Calculated properties

tetragonal Ca4CuBN4 (No. 123) / PBE / net magnetic moment: 0.00 μB per atom
monoclinic ZrVSe4 (No. 10) / r2SCAN (remark: the magnetic order is undecided) / net magnetic moment: 0.18 μB per atom
orthorhombic NiFe(CN)4 (No. 65) / r2SCAN (remark: the magnetic order is undecided) / net magnetic moment: 0.20 μB per atom
monoclinic LiMn3O6 (No. 10) / r2SCAN+U / volume: 10.5 Å³ per atom
monoclinic CsRbHfO3 (No. 11) / r2SCAN / net magnetic moment: 0.00 μB per atom
Mn3SeS2 (P-62m) / r2SCAN+rVV10 / volume: 17.7 Å³ per atom
triclinic KOH·5H2O (No. 1) / r2SCAN+rVV10 / calculated band gap: 4.95 eV
orthorhombic ScPdGa4 (No. 63) / r2SCAN / calculated band gap: 0.00 eV